DFT results

r2SCAN+rVV10, with independent particles gives VW7 in Im-3m a film k at 248 nm of 3.39 and a n (film, λ = 248 nm) of 3.40.
r2SCAN+U with the gap of HSE06, with independent particles gives Cu8Co7AlO16 in R-3m a film k at 248 nm of 1.74 and a n (film, λ = 248 nm) of 2.84.
r2SCAN+rVV10 with the gap of HSE06, with independent particles predicts that Cs2MgTe2 in Ibam has a film k at 248 nm of 1.34 and a n (film, λ = 248 nm) of 2.76.
r2SCAN, with independent particles gives WRuB6 in Imm2 a film k at 248 nm of 2.37 and a n (film, λ = 248 nm) of 2.31.
r2SCAN+rVV10 with the gap of HSE06, with independent particles predicts that wurtzite MgTe in P63mc has a film k at 248 nm of 1.78 and a n (film, λ = 248 nm) of 3.71.
r2SCAN+rVV10, with independent particles gives AgCuSnTe3 in P21/m a film k at 248 nm of 2.01 and a n (film, λ = 248 nm) of 1.44.
r2SCAN, with independent particles gives InTaS2 in P-6m2 a film k at 248 nm of 1.47 and a n (film, λ = 248 nm) of 2.76.
r2SCAN+rVV10 with the gap of HSE06, with independent particles predicts that Li4InGa3Te8 in P-4 has a film k at 248 nm of 1.57 and a n (film, λ = 248 nm) of 2.77.